First-principles data

Ca2ZnO3 (Cmc21) | r2SCAN meta-GGA | formation energy: -2.60 eV/atom
AlTa2O6 (Cmmm) | r2SCAN meta-GGA | formation energy: -3.06 eV/atom
Bi15Mg32SbO72 (P3) | r2SCAN meta-GGA | formation energy: -2.06 eV/atom
Ti3Re2Cu (P4/mmm) | r2SCAN meta-GGA | formation energy: -0.35 eV/atom
rock salt CaPo | r2SCAN meta-GGA | formation energy: -1.64 eV/atom
Li2Mn2Si4O11 (P-1) | r2SCAN+U | formation energy: -2.80 eV/atom
Ti3Cu2 (P4/nmm) | r2SCAN meta-GGA | formation energy: -0.11 eV/atom
AgZn7Hf8F48 (P-1) | r2SCAN meta-GGA | formation energy: -3.44 eV/atom
CrSi (P213) | r2SCAN meta-GGA | formation energy: -0.17 eV/atom [experiment: formation enthalpy -15 kcal/mol (298 K)]
dufrenoysite Pb2As2S5 | r2SCAN+rVV10 | formation energy: -0.41 eV/atom
Y2Pd4Ga3 (Cmce) | r2SCAN meta-GGA | formation energy: -0.88 eV/atom
PbTe3 (P4/mmm) | r2SCAN+rVV10 | formation energy: -0.18 eV/atom
AlHf3N2 (P63/mmc) | r2SCAN meta-GGA | formation energy: -1.41 eV/atom
MgBe15Sn16P32 (P-4) | r2SCAN meta-GGA | formation energy: -0.29 eV/atom
Hg3ZnSe4 (I-42m) | r2SCAN meta-GGA | formation energy: -0.40 eV/atom
Mg31Ru32GeP32 (Cm) | DFT (PBEsol) | formation energy: -0.65 eV/atom
La3GaSe2 (Fddd) | r2SCAN+rVV10 | formation energy: -1.71 eV/atom
HgCd4Se5 (R3m) | r2SCAN+rVV10 | formation energy: -0.62 eV/atom
NbPd2Te3 (P21/m) | optB86b-vdW | formation energy: -0.41 eV/atom
Ca4MnO5 (C2/m) | r2SCAN+U | formation energy: -3.01 eV/atom
Zr3RuO (Cmcm) | DFT-LDA | formation energy: -1.47 eV/atom
Hf15NbO32 (P1) | r2SCAN meta-GGA | formation energy: -3.61 eV/atom
ZrAgCd (P63/mmc) | r2SCAN meta-GGA | formation energy: -0.12 eV/atom
Ni5AsSe2 (I4/mmm) | r2SCAN meta-GGA | formation energy: -0.26 eV/atom
Ba2BiF2 (I4/mmm) | r2SCAN meta-GGA | formation energy: -2.94 eV/atom
Zr35Ti36FeAl36 (R-3m), no spin | r2SCAN meta-GGA | formation energy: -0.34 eV/atom
Sc2V2O7 (Fd-3m) | r2SCAN+U | formation energy: -3.09 eV/atom
Zn2GeS4 (I-42m) | HSE06 hybrid DFT | formation energy: -0.71 eV/atom
Ag2Al13 (P-3m1) | r2SCAN meta-GGA | formation energy: 0.00 eV/atom
FeIr4 (I4/m) | r2SCAN meta-GGA | formation energy: -0.08 eV/atom
TaSe5 (Cmcm) | r2SCAN+rVV10 | formation energy: -0.43 eV/atom
Hf2Ni3Rh3 (Pmmm) | r2SCAN meta-GGA | formation energy: -0.65 eV/atom